Simulation summary

1. Ge(100)-(2×1), with one H on each dimer atom, surface Ge atom (bonded to 3 Ge, and to Si of the adsorbate; level with the adsorbate-free surface's top heavy atom) beside the adsorbed product of the step Ge-H* + SiCl4 → Ge-SiCl3* + HCl, coverage 0.78 per nm²: r2SCAN ΔSCF on r2SCAN+rVV10 geometries (remark: its lab check passed, but had no case like this; a 3p hole stands in for the 3d one; the product may have lower forms) Ge 3d5/2 core ionization energy (relative to the vacuum level of the surface with no adsorbate, calibrated using one experimental peak) 33.76 eV, binding energy offset of the germanium 3d5/2 photoemission peak from the substrate's own peak 0.10 eV, initial-state contribution to the substrate-referenced germanium 3d5/2 binding-energy shift 0.01 eV, Ge 3d5/2 XPS shift due to final-state effects, measured from the substrate's own peak 0.09 eV
2. bare β-Si3N4(0001), Ge atom (bonded to 4 H) of intact adsorbed GeH4, coverage 0.67 per nm²: r2SCAN ΔSCF on r2SCAN+rVV10 geometries (remark: its lab check passed, but had no case like this; the surface is metastable, as it has a lower form; a 3p hole stands in for the 3d one; at best metastable, as a reacted form is lower) Ge 3d5/2 core ionization energy (relative to the vacuum level of the surface with no adsorbate, calibrated using one experimental peak) 36.58 eV
3. dimer-reconstructed Si$_{0.5}$Ge$_{0.5}$(100) bearing OH on Si and H on Ge in all dimers, in an alternating left-right pattern along the row, surface Ge atom (bonded to O, 2 Si and Ge; 3.0 Å below the adsorbate-free surface's top heavy atom) beside intact adsorbed RuO4, adsorbed at a surface density of 0.82 × 10¹⁴ per cm²: HSE06 ΔSCF on r2SCAN+rVV10 geometries (remark: its lab check passed, but had no case like this; one random arrangement of the alloy; a 3p hole stands in for the 3d one; at best metastable, as a reacted form is lower; a bond of the surface opens) Ge 3d5/2 core ionization energy (relative to the vacuum level of the surface with no adsorbate, calibrated using one experimental peak) 34.44 eV, binding energy offset of the germanium 3d5/2 photoemission peak from the substrate's own peak 1.02 eV